Simulation summary

DD-PBE0 on HSE06 geometries gives gallium-site manganese next to the fluorine interstitial in GaN (gallium nitride) (charge -1, spin 2, about Cs symmetry, nucleus: Mn with 1 F at 1.82 Å and 4 N at 1.95 to 2.08 Å, part of the defect and with the most spin) (remark: transition-metal guests' couplings missed their lab check; the orbital term is left out, and may be large) an A_iso(⁵⁵Mn) of -100 MHz and an axial hyperfine constant b(⁵⁵Mn) (A∥ = A_iso + 2b) of -30.6 MHz.